Task: estimate the the free ion's multiplets result for DyRh4In3 (Im-3m).
Answer: μ$_{eff}$ (free f ion, 300 K) 10.6 μB

Task: estimate the the free ion's multiplets result for Bi$_{2}$ScU$_{3}$Te$_{3}$ (No. 193).
Answer: μ$_{eff}$ (free f ion, 300 K) 3.8 μB

Task: estimate the the free ion's multiplets result for NpSe (No. 225).
Answer: μ$_{eff}$ (free f ion, 300 K) 2.9 μB

Q: What does the free ion's multiplets give for EuTiO$_{3}$(OH) (No. 12)?
A: The μ$_{eff}$ (free f ion, 300 K) is 3.1 μB.